Task: estimate the vdW-DF2 result for CaF2-type CoSi2 ((001)-plane biaxial strain: +0.8%).
Answer: average DOS within approximately ±0.2 eV of the Fermi level 0.409 states/eV per atom, mean magnitude of the group velocity on the Fermi surface 6.625 10⁵ m/s, energy relative to the unstrained structure 0.751 meV atom⁻¹ and mean in-plane stress (negative in compression) 1.184 GPa

Task: estimate the PBE+D3(BJ) result for ZrGeTe [P4/nmm] (ε_[001] = +2.4%, uniaxial).
Answer: lowest q = 0 optical phonon frequency ν_opt (minus sign if imaginary) 96.62 cm^-1